Simulation summary

| crystal | space group | method | result |
|---|---|---|---|
| Pb2CoWO6 | C2/m | r2SCAN | formation enthalpy -1.69 eV atom⁻¹ |
| Gd2Pt5S8 | P-4m2 | r2SCAN | total magnetic moment per atom 0.00 Bohr magnetons per atom |
| PdI3Cl | Cc | r2SCAN+rVV10 | formation enthalpy -0.22 eV atom⁻¹ |
| Mn2WAl intermetallic | Fm-3m | r2SCAN | V/N 14.3 Å³ per atom |